Simulation summary

[r²SCAN+rVV10] amorphous SiO2 after drying, with exposed, strained Si and a free OH coverage of 1.4 per nm², GeH4 adsorbed, 1.45 nm² supercell (remark: one patch of a glass that a learned potential made; the slab has a lower form): change in the cell's dipole moment on adsorption (positive if its positive end points outward) = 0.00 e Å, ZPE correction to the adsorption energy = 0.03 eV, adsorption entropy from harmonic vibrational frequencies at 250 °C and 1 bar = -112 J/(mol K)
[r²SCAN+rVV10] pristine Mo(110), H2O adsorbed on a full inhibitor layer of acetylacetone (enol) (bound by Hacac → C5H7O2* + ½ H2; 3.3 per nm²), 1.54 nm² supercell (remark: includes a rearrangement of the surface; the reference surface relaxed to a lower form): change in the cell's dipole moment on adsorption (positive if its positive end points outward) = 0.03 e Å, ΔΦ = -0.04 eV, ZPE correction to the adsorption energy = 0.12 eV, adsorption entropy from harmonic vibrational frequencies at 250 °C and 1 bar = -164 J/(mol K)
[r²SCAN+rVV10] a-TiO2 slab with 4.1 surface OH per nm², H2 adsorbed on a full inhibitor layer of butanethiol (bound by BuSH + OH* → C4H9S* + H2O; 2.7 per nm²), 1.46 nm² supercell (remark: one patch of a glass that a learned potential made): change in the cell's dipole moment on adsorption (positive if its positive end points outward) = -0.01 e Å, ZPE correction to the adsorption energy = 0.05 eV, adsorption entropy from harmonic vibrational frequencies at 250 °C and 1 bar = -74 J/(mol K)
[r²SCAN+rVV10] pristine Cu(111), Si2Cl6 adsorbed, 0.88 nm² supercell (remark: a lower, reacted state exists): change in the cell's dipole moment on adsorption (positive if its positive end points outward) = 0.26 e Å, ΔΦ = -0.52 eV, ZPE correction to the adsorption energy = 0.00 eV, adsorption entropy from harmonic vibrational frequencies at 250 °C and 1 bar = -173 J/(mol K)
[r²SCAN+rVV10] NH2/NH-terminated amorphous Si3N4 (4.3 NH2/nm², 4.3 NH/nm²), tris(acetylacetonato)ruthenium adsorbed, 2.33 nm² supercell (remark: one patch of a glass that a learned potential made; the slab has a lower form): change in the cell's dipole moment on adsorption (positive if its positive end points outward) = -0.03 e Å, ZPE correction to the adsorption energy = 0.05 eV, adsorption entropy from harmonic vibrational frequencies at 250 °C and 1 bar = -239 J/(mol K)
[r²SCAN+rVV10] pristine W(110), C6H6 adsorbed, 1.13 nm² supercell: change in the cell's dipole moment on adsorption (positive if its positive end points outward) = 0.52 e Å, ΔΦ = -0.84 eV, ZPE correction to the adsorption energy = -0.11 eV, adsorption entropy from harmonic vibrational frequencies at 250 °C and 1 bar = -175 J/(mol K)
[r²SCAN+rVV10] Cu2O(100) with a bridging OH density of 5.6 nm⁻², as a model of the native oxide on Cu, H2 adsorbed on a full inhibitor layer of ethanol (bound by EtOH + OH* → C2H5O* + H2O; 5.6 per nm²), 1.43 nm² supercell: change in the cell's dipole moment on adsorption (positive if its positive end points outward) = 0.00 e Å, ZPE correction to the adsorption energy = 0.03 eV, adsorption entropy from harmonic vibrational frequencies at 250 °C and 1 bar = -49 J/(mol K)
[r²SCAN+rVV10] H/O/TiN(111) with a full O layer on the next-layer N sites and an H:O ratio of 1:3, H sitting on O, trimethoxy(propyl)silane adsorbed, 0.93 nm² supercell (remark: includes a surface proton's move): change in the cell's dipole moment on adsorption (positive if its positive end points outward) = 0.42 e Å, ΔΦ = -0.83 eV, ZPE correction to the adsorption energy = 0.06 eV, adsorption entropy from harmonic vibrational frequencies at 250 °C and 1 bar = -217 J/(mol K)
[r²SCAN+rVV10] hydroxylated monoclinic ZrO2(-111), with 4.5 bridging OH per nm², dicarbonyl(cyclopentadienyl)(ethyl)ruthenium adsorbed, 1.33 nm² cell: change in the cell's dipole moment on adsorption (positive if its positive end points outward) = 0.54 e Å, ZPE correction to the adsorption energy = 0.05 eV, adsorption entropy from harmonic vibrational frequencies at 250 °C and 1 bar = -205 J/(mol K)
[r²SCAN+rVV10] H-terminated Si(100)-(2×1), one H per surface dimer atom, dicarbonyl(cyclopentadienyl)(ethyl)ruthenium adsorbed, 1.18 nm² supercell: change in the cell's dipole moment on adsorption (positive if its positive end points outward) = 0.19 e Å, ZPE correction to the adsorption energy = 0.01 eV, adsorption entropy from harmonic vibrational frequencies at 250 °C and 1 bar = -183 J/(mol K)
[r²SCAN+rVV10] amorphous Al2O3 with 7.2 OH nm⁻² after the reaction O-H* + MoOCl4 → O-MoOCl3* + HCl, H2 adsorbed, 1.11 nm² supercell (remark: one patch of a glass that a learned potential made; the slab has a lower form): change in the cell's dipole moment on adsorption (positive if its positive end points outward) = 0.04 e Å, ZPE correction to the adsorption energy = 0.08 eV, adsorption entropy from harmonic vibrational frequencies at 250 °C and 1 bar = -89 J/(mol K)
[r²SCAN+rVV10] bare Pt(111), dimethylbis(methylcyclopentadienyl)hafnium adsorbed, 1.07 nm² cell (remark: a lower, reacted state exists; its electronic state is in doubt): change in the cell's dipole moment on adsorption (positive if its positive end points outward) = 1.34 e Å, ΔΦ = -2.29 eV, ZPE correction to the adsorption energy = 0.09 eV, adsorption entropy from harmonic vibrational frequencies at 250 °C and 1 bar = -229 J/(mol K)
[r²SCAN+rVV10] amorphous HfO2 with 6.7 OH per nm², trimethylgallium adsorbed, 1.19 nm² cell (remark: one patch of a glass that a learned potential made): change in the cell's dipole moment on adsorption (positive if its positive end points outward) = -0.41 e Å, ZPE correction to the adsorption energy = 0.06 eV, adsorption entropy from harmonic vibrational frequencies at 250 °C and 1 bar = -190 J/(mol K)
[r²SCAN+rVV10] a-Ta2O5 slab with 4.7 surface OH per nm², bis(cyclopentadienyl)ruthenium adsorbed, 1.27 nm² supercell (remark: one patch of a glass that a learned potential made; the slab has a lower form): change in the cell's dipole moment on adsorption (positive if its positive end points outward) = 0.15 e Å, ZPE correction to the adsorption energy = 0.05 eV, adsorption entropy from harmonic vibrational frequencies at 250 °C and 1 bar = -167 J/(mol K)
[r²SCAN+rVV10] pristine Ru(0001), H2O adsorbed on a full inhibitor layer of trimethoxy(propyl)silane (bound by Si(nPr)(OMe)3 → SiC6H15O3* + ½ H2; 1.9 per nm²), 1.57 nm² supercell: change in the cell's dipole moment on adsorption (positive if its positive end points outward) = 0.07 e Å, ΔΦ = -0.08 eV, ZPE correction to the adsorption energy = 0.12 eV, adsorption entropy from harmonic vibrational frequencies at 250 °C and 1 bar = -157 J/(mol K)
[r²SCAN+rVV10] p(2×2) asymmetric-dimer structure of clean Si0.5Ge0.5(100), Ge2H6 adsorbed, 1.22 nm² supercell (remark: one random arrangement of the alloy): change in the cell's dipole moment on adsorption (positive if its positive end points outward) = 0.38 e Å, ZPE correction to the adsorption energy = 0.01 eV, adsorption entropy from harmonic vibrational frequencies at 250 °C and 1 bar = -154 J/(mol K)